PBEsol run on TiMoN2 (P-6m2), lattice fixed to that of HfMoN2 finished: density of states within about 0.2 eV of the Fermi level = 0.500 states/eV per atom, mean Fermi velocity = 3.953 10⁵ m/s
r²SCAN run on 19H-carborundum (P3m1), -0.5% isotropic strain within the (10-10) plane finished: mean electron mass = 0.40 electron masses [measured: unstrained SiC (phase not stated): electron mass = 0.6 m_e]
PBE+U run on manganese orthostannate (Imma) finished: volume = 13 Å³ per atom
r²SCAN run on lithium cobalt dioxide (P63mc) (remark: doubtful: it includes the strain energy of another functional's geometry) finished: energy relative to the R-3m structure = 21.34 meV/atom